Computed values

Calculations on an isolated slab with 8 metal-atom layers built from bulk ferroelectric Pca21 HfO2 in the (101) orientation (polar axis c, at -1.5% biaxial strain, with 1 × (OH⁻ added on the positive face and H⁺ added on the negative face) per 35 Å² cell) with HSE06 on r2SCAN+rVV10 geometries (remark: not checked against measurements; sensitive to the arrangement of H; the k-mesh can miss a band edge) yield an electron affinity χ of the positively poled surface, referenced to the bulk conduction band minimum of 1.01 eV and a depth of the bulk conduction band minimum below the vacuum level of the negative polar face of 0.82 eV.
Calculations on a free-standing (011) slab of monoclinic (P21/c) ZrO2 with 8 cation layers (with 3 × (O replaced by NH) on each face per 38 Å² cell) with r2SCAN+rVV10 (remark: not checked against measurements; sensitive to the arrangement of H; the k-mesh can miss a band edge) yield an electron affinity from the bulk CBM, averaged over both surfaces of 1.51 eV.
Calculations on a free-standing (011) film of 8 cation layers cut from monoclinic (P21/c) Hf0.5Zr0.5O2 (Hf and Zr in alternate planes, at +1.5% biaxial strain, bare) with HSE06 on r2SCAN+rVV10 geometries (remark: not checked against measurements; the k-mesh can miss a band edge) yield a depth of the bulk conduction band minimum below the higher of the two surface vacuum levels of 1.57 eV and an electron affinity measured from the bulk E_C to the lower of the two surface vacuum levels of 1.55 eV.